DFT results

Crystal  Symmetry  System  Functional  Remark  Result
amorphous Ga-Zn-O with Ga:Zn = 2:1  -  Ga atom (with a share of the trapped electrons; neighbours O at 1.86, 1.88 and 1.96 Å; nearest metal Ga at 2.46 Å; 1.48 Å from the defect) at an O vacancy (charge 0; the missing O was bonded to 3 Ga; nearest metals Ga at 1.5 Å, Ga at 1.9 Å, Ga at 2.2 Å, Ga at 3.1 Å and Zn at 3.4 Å)  r²SCAN  not checked against measurements; a learned potential made the glass; includes a lasting rearrangement of the glass; with the core hole its sign may differ  initial-state Ga 1s core-level shift (CLS) from the mean Ga binding energy in the defect-free film 0.02 eV; change in the atom's initial-state Ga 1s binding energy on introducing the defect -0.14 eV
interstitial C at the Σ5 (210)[001] symmetric tilt grain boundary in fcc Cu  -  one C atom per 0.14 nm² of boundary, pulled along its normal at 0 K with the lateral lattice held, 30-site bicrystal 3.6 Å across at its narrowest with boundaries 12 Å apart, strain counted from the clean bicrystal's length  r²SCAN  not fully relaxed  largest void radius at 24% strain (measured to the nearest nucleus) 2.4 angstrom; largest shear offset between neighbouring atoms at 24% strain 1.9 angstrom
iridium  Fm3̄m  Cu_Ir + N_i defect complex, 108-site supercell, pair separation 4.25 Å, 1 common host neighbor, N coordinated by 4 Ir  r²SCAN  -  shortest N-Ir interatomic distance 1.91 angstrom
clean hexagonal La₂O₃(0001)  -  band of the La-O stretch of O bonded to La and Mo (mixed with the Mo-O stretch of O bonded to three La and Mo; the higher in wavenumber of 2 such; one mode per cell) at the reacting site after the step MoO2Cl2 → MoO2Cl* + Cl*, 1.2 nm² supercell  PBEsol  not checked against measurements; the product may have lower forms  absolute IR intensity A per cell (E-field perpendicular to the surface) 36 km/mol
amorphous InGaZnO_x (In/Ga/Zn molar ratio 3/1/2)  -  O atom (neighbours Zn at 1.95 Å (which has 4 O), In at 2.06 Å (6 O), In at 2.08 Å (5 O)), melt-quench model no. 7, without defects, 1 eV smearing, energy calibration from the experimental ZnO peak position  LAK with a full core hole on r²SCAN geometries  not checked against measurements; a learned potential made the glass  O K-edge σ_abs at peak 1 of 4 0.84 Mb; cross section at the 2nd of 4 maxima in the O K-edge NEXAFS 0.67 Mb; σ_peak (O K-edge XAS, peak 3 of 4) 0.58 Mb; O K-edge absorption cross section at the 4th of 4 peaks 0.42 Mb
alpha-quartz silica  -  F-Zr pair (Fᵢ–Zr_Si), most stable configuration of each charge state  HSE06  the supercell may bias an open shell's anisotropy; not checked against measurements  slope of the defect formation energy versus biaxial strain in the (001) plane (tensile positive) for charge state 0 -87 meV/%; minimum ∂E_form/∂ε over orientations, uniaxial tension along [100] with lateral relaxation, charge state 0 -72 meV/%; highest slope of formation energy vs. tensile strain among defect orientations, uniaxial stress along [100], charge 0 -13 meV/%
cubic yttrium oxide  -  Cu substitutional on Y (Cu_Y), Y sublattice position coordinated by 6 O atoms, mean separation 2.28 Å, total spin magnetization 1 μB (charge state +1), 2 μB (charge state 0), metastable state of the +1 defect  HSE06  may be a broken-symmetry spin state; the host also self-traps holes; such barriers missed their lab check, and real ones can be far lower  classical hole capture barrier at charge 0 from the configuration coordinate diagram 0.04 eV; Marcus barrier for hole capture in charge state 0 0.06 eV
a single Ti adatom on TiN(111), with a full layer of NH in the places of the next N  -  -  r²SCAN+rVV10  this method missed its lab check on metal adatoms; it has partly or wholly broken a bond of the surface; an idealized termination  energy change on adsorbing an isolated atom on the surface (negative if bound) -5.839 eV
Al₂SiO₅ (amorphous)  -  reaction Al-O + NH3 → Al-NH2 + H-O of one molecule with one Al-O bond, single reaction site chosen for low E_TS and low E_product, 1.72 Å bond, first shell of attacked Al: 4 O, of leaving O: 2 Al, θ(Al–O–Al) = 169°  rev-vdW-DF2 on r²SCAN+rVV10 geometries  not checked against measurements; a learned potential made the glass; other bonds change too; the search is unsure in glasses with a metal  energy of the pre-reaction complex relative to the gas-phase molecule and the bare glass -1.68 eV
H_i in amorphous Ga₂O₃  -  structure 5, 180 atoms per cell  r²SCAN + transition-state theory  a learned potential made the glass; not checked against measurements  ratio of proton to deuteron diffusivity at 100 °C 1.5
adsorbate-free α-Al₂O₃(11̄02)  -  etch step CF3I(g) → CF3 (on 1 Al and 1 O) + I (on 2 Al) (CF3I breaking its C-I bond), 1.22 nm² supercell  transition-state theory on HSE06-D3(BJ)//r²SCAN+rVV10  not checked against measurements  log10 reaction rate (s⁻¹ per free site, from gas, 1 Torr, 250 °C) -11.4; log10 reaction rate (s⁻¹ per free site, from gas, 1 Torr, 600 °C) -6.2; decadic logarithm of the barrier-crossing rate constant in s⁻¹ from the adsorbed state at 25 °C -21.2; decadic logarithm of the barrier-crossing rate constant in s⁻¹ from the adsorbed state at 250 °C -6.7; decadic logarithm of the barrier-crossing rate constant in s⁻¹ from the adsorbed state at 600 °C 1.1
polar Pca2_1 Hf₀.₅Zr₀.₅O₂(001) slab between the Ti faces of two TiC(111) electrodes shorted together  -  8 cation planes thick, ordered alloy, rock-salt TiC strained to fit the film, abrupt single-domain model, polarization counted from cubic fluorite, polarized from bottom to top, with one O moved from the film's outermost layer into the electrode at the bottom interface, one per 79 Å², neutral cell, planes counted from the interface that the polarization points away from  r²SCAN+rVV10  not checked against measurements; an electrode reconstructed; the defect may be spread over several sites; the film became distorted at an interface  out-of-plane polar shift between the cation and anion sublattices at cation layer 2 0.23 angstrom; out-of-plane polar shift between the cation and anion sublattices at cation layer 3 0.25 angstrom; out-of-plane polar shift between the cation and anion sublattices at cation layer 4 0.25 angstrom; out-of-plane polar shift between the cation and anion sublattices at cation layer 5 0.25 angstrom; out-of-plane polar shift between the cation and anion sublattices at cation layer 6 0.25 angstrom; out-of-plane polar shift between the cation and anion sublattices at cation layer 7 0.16 angstrom